First-principles data

| formula | symmetry | theory | D_calc [g/cc] | average nearest-neighbor distance ⟨dNN⟩ [Å] | unit-cell edge length a [Å] | lattice parameter b [Å] | c-axis lattice parameter [Å] | conventional unit-cell parameter β [deg] |
|---|---|---|---|---|---|---|---|---|
| GdLaY10 | Cm, No. 8 | PBEsol | 5.200 | 3.491 | 7.183 | 11.28 | 9.509 | 100.9 |